crystal; symmetry; functional; electron band mass [mₑ]
In2S3 (diindium trisulfide); P6_1; r²SCAN+rVV10; 0.24
YK2IO6; Fm-3m; r2SCAN meta-GGA; 0.57
ScCuCaSe3; P2_1/m; r2SCAN meta-GGA; 0.58
VZnP2O7; P-1; r²SCAN+U; 0.54